DFT results

At the HSE06 with spin–orbit coupling level, Bi4SiSe7 in No. 164 shows a undoped conductivity over relaxation time (a, 300 K) of 0.015 ×10¹⁸ per Ω m s, a undoped conductivity over relaxation time (a, 600 K) of 0.56 ×10¹⁸ per Ω m s and a undoped conductivity over relaxation time (a, 900 K) of 2.2 ×10¹⁸ per Ω m s.